DFT results

When a Sb-on-Ga substitution in luzonite Ga$_{0.75}$Al$_{0.25}$As (P$\bar{4}$3m) (ordered phase of the alloy) is calculated with DD-RSH-CAM, the distance from the Sb atom to its nearest neighbour, As (charge -1) is 2.64 Å and the displacement of the Sb atom from the lattice site (charge -1) is 0.91 Å.